Relaxed structures from a DFT study of these cases:
- C on Ga's site with added H near the interface of Si3N4 on the polar faces of GaN
- C on Ga's site near the interface of Si3N4 on the polar faces of GaN

They can include metastable forms and reference structures, such as a clean host or a free molecule. Learned potentials proposed many of the starting structures, and made any amorphous part.

A periodic cell (Ga75H22N146Si50, net moment 1 μB), relaxed in HSE06:
293
Lattice="11.4786 0 0 -0.4415 11.4701 0 -0.2932 -0.2245 23.9293" pbc="T T T"
H 7.252 10.295 0.024
N 10.163 1.231 0.445
N 0.026 6.63 0.531
N 9.185 4.405 0.682
N 6.997 1.965 0.814
N 3.841 2.716 0.835
N 0.764 3.567 0.833
N 6.137 4.978 0.755
N 2.167 8.86 0.826
N 10.54 9.637 0.792
N 4.307 11.095 0.77
N 1.687 0.433 0.861
N 3.057 5.777 0.874
N 8.306 7.358 0.929
N 5.268 8.08 0.89
N 7.42 10.401 1.011
Ga 8.742 2.5 1.252
Ga 1.779 7.03 1.35
Ga 9.233 10.972 1.321
Ga 6.533 0.271 1.448
Ga 0.405 1.682 1.361
Ga 5.694 3.173 1.407
Ga 10.953 4.875 1.412
Ga 4.758 6.26 1.401
Ga 10.135 7.841 1.351
Ga 0.843 10.182 1.395
Ga 3.378 0.904 1.452
Ga 2.584 4.085 1.464
Ga 7.848 5.561 1.455
Ga 3.919 9.342 1.478
Ga 6.998 8.614 1.564
N 0.356 1.743 3.339
N 8.8 2.505 3.271
N 10.966 4.83 3.335
N 1.67 7.086 3.328
N 10.102 7.848 3.314
N 9.221 10.938 3.301
N 6.538 0.197 3.402
N 3.476 0.953 3.405
N 5.656 3.258 3.369
N 2.571 4.004 3.408
N 7.88 5.548 3.377
N 4.833 6.304 3.364
N 3.916 9.386 3.391
N 0.816 10.122 3.369
N 7 8.612 3.468
Ga 1.684 0.452 3.985
Ga 10.093 1.237 3.993
Ga 7.016 1.995 3.956
Ga 3.902 2.737 4.028
Ga 0.804 3.511 3.997
Ga 9.213 4.266 3.981
Ga 6.109 5.025 4.017
Ga 3.026 5.814 3.969
Ga -0.059 6.599 4.013
Ga 8.349 7.334 4.018
Ga 2.129 8.856 4.017
Ga 10.531 9.646 3.979
Ga 7.456 10.426 4.009
Ga 5.22 8.081 4.054
Ga 4.347 11.165 4.053
H 3.439 7.562 4.92
N 7.008 1.986 5.931
N 9.216 4.274 5.934
N 10.524 9.648 5.94
N 1.686 0.461 5.962
N 10.092 1.224 5.958
N 3.904 2.737 5.98
N 0.806 3.509 5.955
N 6.117 5.031 5.961
N 3.018 5.785 5.965
N -0.066 6.581 5.962
N 8.347 7.342 5.96
N 5.245 8.098 6.009
N 2.117 8.887 5.988
N 7.456 10.416 5.962
N 4.344 11.158 5.998
Ga 6.56 0.208 6.6
Ga 3.446 0.961 6.622
Ga 0.377 1.732 6.624
Ga 8.762 2.493 6.586
Ga 5.674 3.242 6.592
Ga 2.573 4.005 6.608
Ga 10.979 4.788 6.592
Ga 7.885 5.552 6.566
Ga 4.789 6.293 6.608
Ga 1.707 7.082 6.603
Ga 10.106 7.877 6.603
Ga 7.019 8.628 6.585
Ga 3.896 9.374 6.62
Ga 0.797 10.162 6.628
Ga 9.214 10.913 6.613
N 8.759 2.496 8.54
N 5.667 3.235 8.544
N 10.992 4.79 8.545
N 7.88 5.564 8.504
N 1.716 7.086 8.542
N 7.001 8.627 8.529
N 6.548 0.193 8.563
N 3.446 0.963 8.579
N 0.388 1.727 8.598
N 2.577 4.013 8.565
N 4.79 6.286 8.553
N 10.11 7.903 8.554
N 3.893 9.355 8.558
N 0.813 10.149 8.598
N 9.214 10.909 8.574
Ga 9.205 4.299 9.13
Ga -0.055 6.599 9.143
Ga 8.336 7.352 9.126
Ga 5.236 8.08 9.143
Ga 10.086 1.227 9.196
Ga 6.993 1.978 9.189
Ga 3.899 2.747 9.219
Ga 0.832 3.513 9.244
Ga 6.13 5.014 9.161
Ga 3.014 5.796 9.202
Ga 2.132 8.859 9.223
Ga 7.444 10.398 9.194
Ga 4.32 11.14 9.181
Ga 1.706 0.443 9.285
Ga 10.544 9.678 9.289
N 8.345 7.373 11.04
N 10.063 1.241 11.136
N 9.2 4.338 11.055
N 6.143 4.98 11.112
N 3.006 5.801 11.148
N -0.06 6.632 11.063
N 5.247 8.042 11.081
N 4.281 11.088 11.117
N 6.993 1.96 11.157
N 3.897 2.754 11.174
N 0.829 3.527 11.24
N 2.145 8.83 11.181
N 7.429 10.392 11.164
N 1.718 0.425 11.265
N 10.553 9.74 11.322
Ga 6.477 0.156 11.72
Ga 8.774 2.562 11.7
Ga 10.961 4.865 11.656
Ga 7.873 5.619 11.719
Ga 4.799 6.246 11.709
Ga 10.091 7.894 11.736
Ga 6.999 8.583 11.708
Ga 3.931 9.276 11.75
Ga 0.353 1.71 11.848
Ga 5.667 3.213 11.777
Ga 1.674 7.05 11.819
Ga 3.491 0.959 11.863
Ga 2.606 4.05 11.924
Ga 9.128 11 11.867
Ga 0.929 10.102 12.009
H 3.746 1.111 13.447
H 0.21 1.516 13.391
N 6.108 0.009 13.554
N 8.947 2.947 13.551
N 10.797 5.193 13.589
N 8.085 5.767 13.634
N 5.017 6.088 13.605
N 9.993 7.809 13.632
N 6.981 8.268 13.597
N 1.396 7.127 13.741
N 4.056 8.669 13.743
N 2.949 4.273 13.802
N 9.027 -0.004 13.941
N 5.576 3.124 13.874
H -0.015 4.53 14.011
N 1.566 9.81 13.961
H 6.546 3.377 14.093
Si 9.156 4.567 14.081
H 4.264 9.601 14.128
Si 8.399 7.407 14.152
Si 5.494 7.597 14.195
Si -0.222 6.83 14.266
Si 4.552 4.638 14.361
H 0.456 2.651 14.465
Si 2.381 8.332 14.483
H 9.323 10.972 14.49
Si 5.608 1.333 14.587
Si 6.961 11.179 14.625
Si 8.842 1.714 14.716
N 0.557 3.394 15.158
N 7.263 1.372 15.289
Si 2.178 3.907 15.273
Si 0.899 10.592 15.256
N 1.526 0.799 15.51
N 9.209 4.319 15.746
N 10.677 10.644 15.679
N 3.369 2.738 15.848
N 4.661 0.463 15.905
N 10.107 1.833 15.909
N 5.692 7.642 15.906
N 8.466 7.85 15.858
N 6.589 10.17 15.927
N -0.392 6.78 16.015
N 4.701 4.827 16.091
Si 10.619 3.456 16.173
N 2.805 8.037 16.171
Si -0.094 0.8 16.283
Si 3.025 1.175 16.28
H 9.049 5.105 16.36
N 1.948 5.25 16.404
Si 7.036 8.583 16.437
Si 9.804 7.577 16.898
Si 4.377 7.924 16.901
N 1.289 10.022 16.895
Si 5.273 10.862 16.918
Si 4.532 3.336 16.985
H 6.412 2.046 17.065
Si 3.443 5.39 17.205
Si 0.491 5.747 17.155
Si -0.362 10.193 17.299
N 4.246 9.573 17.521
N 11.07 4.21 17.614
Si 2.512 9.159 17.598
N 5.685 2.349 17.718
H 6.812 6.047 17.842
N 2.59 1.353 17.925
N 10.303 8.909 17.936
N -0.141 0.31 18.003
N 9.402 6.427 18.091
N 4.062 6.695 18.101
N 6.845 0.116 18.173
N 3.498 4 18.204
N 7.084 8.765 18.151
H 2.044 0.613 18.336
N 0.604 6.744 18.586
H 8.741 2.14 18.684
Si 7.931 5.988 18.797
Si 2.676 2.725 18.939
Si 7.368 10.358 18.876
N 9.655 2.205 19.12
Si 10.065 3.887 19.05
Si 5.901 1.273 19.15
N 8.358 4.423 19.338
N 2.112 8.842 19.331
Si 10.368 0.681 19.42
Si 10.569 6.51 19.376
N 8.979 10.67 19.496
Si 10.109 9.294 19.636
Si 6.503 8.121 19.715
Si 4.278 6.273 19.821
Si 1.604 7.262 19.934
N 4.98 -0.073 19.95
N 1.306 3.027 19.968
N 3.823 2.285 20.114
N 10.934 4.975 20.075
N 5.429 4.899 20.175
N 7.498 6.856 20.246
N 2.565 5.858 20.269
N 9.895 7.771 20.316
N 4.897 7.921 20.267
N 6.642 9.75 20.314
N 6.401 2.475 20.36
Si 7.113 4.041 20.435
N 2.141 0.316 20.502
Si 1.129 4.655 20.611
N -0.024 9.886 20.583
Si 1.721 10.06 20.572
Si 3.775 0.726 20.797
Si 4.899 3.359 20.754
Si 4.785 9.736 20.797
N 10.994 0.931 21.137
Si 1.134 1.598 21.052
H -0.381 10.698 21.099
N 0.695 7.358 21.544
Si 8.691 7.368 21.467
H 0.15 8.217 21.494
N 3.143 9.886 21.664
Si 7.264 10.088 21.912
N 8.374 0.273 22.152
N 7.366 4.295 22.171
N 0.773 4.826 22.319
N 8.198 8.736 22.32
N 4.519 3.628 22.41
N 9.543 6.021 22.355
N 5.533 10.145 22.396
H 7.572 0.816 22.489
N 4.076 0.936 22.47
Si 9.811 1.252 22.505
N 1.678 2.299 22.537
N 10.124 3.027 22.524
H 5.494 6.111 22.559
Si -0.171 6.23 22.637
Si 8.971 4.39 22.835
Si 5.79 4.714 22.935
Si 3.429 2.403 23.043
Si 0.381 3.349 23.041
Si 4.057 10.828 22.951
H 1.925 8.643 23.736
H 10.179 9.397 23.703
H 7.961 7.293 23.849
H 5.022 7.912 23.802

A periodic cell (Ga75H22N146Si50, charge -1), relaxed in HSE06:
293
Lattice="11.4786 0 0 -0.4415 11.4701 0 -0.2932 -0.2245 23.9293" pbc="T T T"
H 7.286 10.246 0.035
N 10.169 1.226 0.45
N 0.014 6.628 0.514
N 9.186 4.404 0.679
N 6.148 4.965 0.742
N 7.006 1.96 0.804
N 3.844 2.722 0.836
N 0.771 3.568 0.838
N 3.06 5.779 0.822
N 2.169 8.862 0.807
N 10.551 9.635 0.808
N 4.313 11.112 0.756
N 1.692 0.425 0.869
N 8.298 7.361 0.938
N 5.27 8.082 0.87
N 7.427 10.386 1.022
Ga 8.745 2.498 1.261
Ga 1.777 7.027 1.329
Ga 9.24 10.963 1.341
Ga 6.544 0.264 1.447
Ga 0.416 1.679 1.374
Ga 5.702 3.167 1.411
Ga 10.956 4.875 1.417
Ga 4.758 6.256 1.382
Ga 10.13 7.841 1.362
Ga 0.861 10.172 1.432
Ga 3.381 0.91 1.463
Ga 2.597 4.111 1.488
Ga 7.848 5.561 1.461
Ga 3.923 9.352 1.457
Ga 6.978 8.602 1.604
N 0.367 1.742 3.349
N 8.807 2.499 3.275
N 10.963 4.817 3.337
N 4.876 6.265 3.31
N 1.611 7.07 3.267
N 10.08 7.849 3.322
N 3.93 9.45 3.342
N 9.227 10.931 3.315
N 6.555 0.202 3.401
N 3.477 0.977 3.411
N 5.668 3.243 3.37
N 2.584 4.048 3.425
N 7.895 5.54 3.381
N 0.845 10.098 3.395
N 6.961 8.6 3.499
Ga 1.695 0.434 3.993
Ga 10.102 1.232 3.997
Ga 7.024 1.99 3.961
Ga 3.898 2.764 4.031
Ga 0.827 3.521 3.999
Ga 9.22 4.261 3.985
Ga 6.119 5.017 4.004
Ga 3.051 5.926 4.017
Ga -0.072 6.597 3.999
Ga 8.325 7.339 4.026
Ga 2.207 8.781 4.047
Ga 10.553 9.638 3.986
Ga 7.449 10.406 4.016
Ga 4.353 11.181 4.039
Ga 5.104 8.05 4.089
H 3.445 7.574 4.693
N 7.01 1.985 5.939
N 9.218 4.273 5.941
N 1.686 0.464 5.972
N 10.093 1.223 5.964
N 3.907 2.73 5.988
N 0.805 3.504 5.962
N 6.116 5.031 5.959
N 3.012 5.748 6.012
N -0.057 6.581 5.959
N 8.355 7.339 5.971
N 5.271 8.102 6.048
N 2.098 8.905 6.026
N 10.522 9.649 5.95
N 7.46 10.418 5.972
N 4.346 11.151 5.996
Ga 6.558 0.203 6.597
Ga 3.451 0.954 6.617
Ga 0.379 1.732 6.623
Ga 8.764 2.492 6.587
Ga 5.673 3.245 6.588
Ga 2.574 3.995 6.62
Ga 10.987 4.791 6.588
Ga 7.883 5.552 6.562
Ga 4.776 6.302 6.599
Ga 1.73 7.085 6.592
Ga 10.115 7.873 6.599
Ga 7.024 8.626 6.591
Ga 3.893 9.355 6.609
Ga 0.797 10.164 6.636
Ga 9.215 10.912 6.612
N 8.76 2.496 8.545
N 5.669 3.234 8.548
N 10.994 4.79 8.549
N 7.882 5.563 8.507
N 1.718 7.085 8.548
N 7.011 8.628 8.544
N 6.549 0.192 8.567
N 3.448 0.961 8.584
N 0.388 1.727 8.605
N 2.575 4.002 8.585
N 4.792 6.283 8.56
N 10.114 7.902 8.558
N 3.895 9.355 8.563
N 0.81 10.156 8.617
N 9.215 10.91 8.581
Ga 9.207 4.3 9.127
Ga -0.05 6.6 9.14
Ga 8.341 7.351 9.124
Ga 5.24 8.079 9.134
Ga 10.088 1.227 9.195
Ga 6.994 1.977 9.185
Ga 3.901 2.742 9.22
Ga 0.831 3.511 9.246
Ga 6.13 5.015 9.156
Ga 3.015 5.794 9.194
Ga 2.133 8.859 9.215
Ga 7.445 10.398 9.193
Ga 4.32 11.136 9.176
Ga 1.708 0.445 9.288
Ga 10.544 9.678 9.287
N 8.347 7.372 11.044
N 10.064 1.242 11.14
N 9.2 4.337 11.056
N 6.144 4.98 11.113
N 3.006 5.8 11.149
N -0.06 6.632 11.065
N 5.248 8.043 11.081
N 4.281 11.089 11.119
N 6.994 1.959 11.16
N 3.9 2.753 11.18
N 0.826 3.527 11.248
N 2.144 8.831 11.183
N 7.431 10.393 11.168
N 1.722 0.43 11.278
N 10.553 9.74 11.328
Ga 6.478 0.154 11.716
Ga 8.774 2.562 11.697
Ga 10.96 4.866 11.653
Ga 7.873 5.619 11.716
Ga 4.799 6.247 11.702
Ga 10.091 7.894 11.735
Ga 6.999 8.582 11.703
Ga 3.931 9.275 11.741
Ga 5.67 3.216 11.774
Ga 1.676 7.05 11.814
Ga 3.497 0.961 11.863
Ga 0.352 1.712 11.853
Ga 2.605 4.052 11.919
Ga 9.129 10.999 11.863
Ga 0.929 10.103 12.004
H 0.2 1.518 13.396
H 3.783 1.122 13.455
N 6.105 0.002 13.551
N 8.945 2.948 13.552
N 10.795 5.195 13.59
N 8.084 5.768 13.635
N 5.014 6.089 13.602
N 9.991 7.81 13.633
N 6.98 8.269 13.596
N 1.394 7.128 13.742
N 4.054 8.668 13.743
N 2.946 4.273 13.8
N 9.022 -0.001 13.945
N 5.574 3.127 13.874
H -0.017 4.532 14.009
N 1.565 9.81 13.964
H 6.542 3.378 14.098
Si 9.155 4.568 14.079
H 4.263 9.602 14.123
Si 8.396 7.408 14.15
Si 5.491 7.598 14.191
Si -0.224 6.832 14.264
Si 4.549 4.639 14.357
H 0.451 2.652 14.46
Si 2.38 8.333 14.48
H 9.318 10.974 14.492
Si 5.591 1.329 14.573
Si 6.956 11.181 14.624
Si 8.834 1.714 14.715
N 0.554 3.392 15.156
N 7.252 1.374 15.283
Si 2.174 3.907 15.269
Si 0.896 10.591 15.257
N 1.521 0.798 15.508
N 9.206 4.32 15.745
N 10.674 10.642 15.681
N 3.363 2.736 15.844
N 4.653 0.459 15.902
N 10.101 1.833 15.909
N 5.69 7.642 15.904
N 8.464 7.852 15.857
N 6.585 10.171 15.925
N -0.395 6.782 16.014
N 4.695 4.827 16.087
Si 10.615 3.455 16.17
N 2.801 8.036 16.171
Si -0.099 0.8 16.282
Si 3.02 1.174 16.278
H 9.051 5.108 16.358
N 1.943 5.252 16.4
Si 7.033 8.584 16.435
Si 9.802 7.579 16.897
Si 4.374 7.924 16.898
N 1.287 10.023 16.896
Si 5.269 10.862 16.916
Si 4.526 3.337 16.979
H 6.403 2.044 17.053
Si 3.438 5.391 17.201
Si 0.487 5.748 17.153
Si -0.364 10.195 17.301
N 4.243 9.573 17.519
N 11.068 4.209 17.609
Si 2.51 9.158 17.597
N 5.679 2.348 17.708
H 6.813 6.048 17.833
N 2.58 1.355 17.92
N 10.299 8.911 17.935
N -0.144 0.311 18.003
N 9.4 6.428 18.089
N 4.059 6.695 18.098
N 7.081 8.768 18.148
N 6.84 0.118 18.168
N 3.491 4 18.197
H 2.036 0.616 18.334
N 0.6 6.746 18.582
H 8.733 2.141 18.698
Si 7.928 5.989 18.793
Si 2.672 2.726 18.935
Si 7.364 10.361 18.873
Si 10.062 3.888 19.046
Si 5.891 1.276 19.144
N 9.655 2.207 19.117
N 8.356 4.422 19.329
N 2.108 8.842 19.329
Si 10.367 0.683 19.424
Si 10.567 6.512 19.376
N 8.975 10.673 19.493
Si 10.103 9.295 19.636
Si 6.501 8.124 19.714
Si 4.277 6.273 19.819
N 4.973 -0.073 19.94
Si 1.6 7.261 19.933
N 1.306 3.028 19.967
N 3.83 2.283 20.096
N 10.932 4.975 20.068
N 5.428 4.897 20.162
N 7.493 6.855 20.24
N 6.4 2.475 20.35
N 2.564 5.858 20.264
N 9.887 7.773 20.314
N 4.894 7.923 20.263
N 6.639 9.753 20.31
Si 7.114 4.038 20.43
N 2.137 0.32 20.495
Si 1.124 4.654 20.613
N -0.027 9.887 20.578
Si 1.719 10.063 20.569
Si 4.898 3.359 20.748
Si 3.771 0.727 20.791
Si 4.781 9.741 20.795
N 10.993 0.929 21.138
Si 1.132 1.599 21.055
H -0.383 10.699 21.096
N 0.687 7.353 21.534
Si 8.684 7.365 21.467
H 0.145 8.214 21.487
N 3.141 9.894 21.657
Si 7.258 10.092 21.913
N 8.374 0.274 22.158
N 7.369 4.287 22.16
N 0.765 4.824 22.314
N 9.535 6.015 22.342
N 8.189 8.736 22.311
N 4.518 3.629 22.4
N 5.529 10.153 22.386
H 7.58 0.807 22.529
N 4.074 0.946 22.458
Si 9.812 1.25 22.52
N 1.679 2.301 22.535
N 10.127 3.024 22.525
H 5.504 6.101 22.547
Si -0.181 6.227 22.638
Si 8.97 4.385 22.837
Si 5.796 4.706 22.933
Si 4.058 10.842 22.949
Si 3.429 2.408 23.049
Si 0.384 3.35 23.05
H 1.915 8.659 23.717
H 10.21 9.403 23.719
H 5.042 7.92 23.785
H 7.942 7.303 23.861
